compound	space group	system	theory	result
TaSi	P63/mmc	(0001)-oriented surface, 4.9 Å film	DFT (LDA)	surface formation energy 1.7 J m⁻²
InSc2YN4	I-4m2	(100)-oriented surface, 6.9 Å film	DFT-PBEsol	IP 3.8 eV